DFT results

HLE16 gives LiBa4B3N6 (Im-3m) a mean high-frequency relative permittivity of 3.685, a long-wavelength refractive index n∞ averaged over polarisation directions of 1.920 and an optical anisotropy Δn (ne − no) of 0.000.
AK13 predicts that SrCaMgTe3 (C2/c) has a mean high-frequency relative permittivity of 5.529 and a long-wavelength refractive index n∞ averaged over polarisation directions of 2.352.
DFT (LDA) predicts that rhombohedral Na2TlInF6 (R3) has a mean high-frequency relative permittivity of 2.498, a long-wavelength refractive index n∞ averaged over polarisation directions of 1.581 and an optical anisotropy Δn (ne − no) of -0.013.
DFT-PBEsol predicts that tetragonal ordered LiMgAs0.5P0.5 (P-4m2) (1 + 1 superlattice) has a mean high-frequency relative permittivity of 7.453, an isotropic average of the lattice thermal conductivity tensor at 300 K of 6.883 W/(m K), a κ_lat ⊥ c at 300 K of 7.204 W/(m K), a c-axis phonon thermal conductivity κph at T = 300 K of 6.240 W/(m K), an isotropic average of the lattice thermal conductivity tensor at 300 K in the absence of isotopic disorder of 7.002 W/(m K) and a long-wavelength refractive index n∞ averaged over polarisation directions of 2.730.
r2SCAN+D3(BJ)-ATM gives tetragonal ordered In0.75Al0.25P (I-42m) (-1.6% biaxial strain in the (100) plane) a mean high-frequency relative permittivity of 8.868 and a long-wavelength refractive index n∞ averaged over polarisation directions of 2.978.
DFT-PBEsol gives GaSbO4 (P2/c) a mean high-frequency relative permittivity of 4.777 and a long-wavelength refractive index n∞ averaged over polarisation directions of 2.186.
r2SCAN+D4 gives Mg2Zn2S3Se (P3m1) (-1% uniaxial strain along [11-20]) a mean high-frequency relative permittivity of 4.737 and a long-wavelength refractive index n∞ averaged over polarisation directions of 2.176.
r2SCAN+D3(BJ) gives monoclinic carbon dioxide (C2) (-3% biaxial strain in the (001) plane) a mean high-frequency relative permittivity of 2.711 and a long-wavelength refractive index n∞ averaged over polarisation directions of 1.647. Experiment gives unstrained CO2 (cubic) a refractive index of 1.4 (at 589 nm, solid CO2).
DFT-PBEsol predicts that rhombohedral Ga3PO7 (R3m) has a mean high-frequency relative permittivity of 3.482, a long-wavelength refractive index n∞ averaged over polarisation directions of 1.866 and an optical anisotropy Δn (ne − no) of 0.016.
DFT-PBEsol predicts that monoclinic BaPdO3 (C2/m) has a mean high-frequency relative permittivity of 5.812 and a long-wavelength refractive index n∞ averaged over polarisation directions of 2.411.
DFT-PBEsol gives rhombohedral Ti3Si4C7 (R3m) (remark: doubtful) a mean high-frequency relative permittivity of 12.82 and a long-wavelength refractive index n∞ averaged over polarisation directions of 3.581.
DFT-PBEsol gives trigonal InGa2Al3As6 (P3m1) (on the lattice of InGa2Al3P6) (remark: doubtful) a mean high-frequency relative permittivity of 10.45 and a long-wavelength refractive index n∞ averaged over polarisation directions of 3.232.
r2SCAN+D3(BJ) gives ε-bismuth oxide (+3% biaxial strain in the (100) plane) a mean high-frequency relative permittivity of 5.066 and a long-wavelength refractive index n∞ averaged over polarisation directions of 2.251. Measurements on unstrained Bi2O3 (monoclinic, P21/c) find a refractive index of 2.45 (at 589 nm, only one index listed).
SG4 predicts that orthorhombic ordered Ba0.5Sr2.5SiO5 (Fmm2) has a mean high-frequency relative permittivity of 3.583 and a long-wavelength refractive index n∞ averaged over polarisation directions of 1.893.
DFT-PBEsol predicts that Cs2SrSnTe4 (I-42m) (remark: doubtful) has a mean high-frequency relative permittivity of 6.412 and a long-wavelength refractive index n∞ averaged over polarisation directions of 2.532.
DFT-PBEsol predicts that monoclinic SrBiBS4 (C2/m) has a mean high-frequency relative permittivity of 7.854 and a long-wavelength refractive index n∞ averaged over polarisation directions of 2.802.